Calculated properties

formula & space group & functional & result \\
\hline
Pd$_4$Rh$_2$Nd$_2$B & P4/mmm & r²SCAN & density 10.29 g cm⁻³; decomposition energy (negative if stable) 28 meV/atom; total density of states (TDOS) at E$_F$ 0.20 per eV per atom \\
δ-Ni$_3$Sb & - & r²SCAN & density 9.87 g cm⁻³; decomposition energy (negative if stable) 27 meV/atom; cohesive energy E$_c$ 4.23 eV/atom; total density of states (TDOS) at E$_F$ 0.70 per eV per atom \\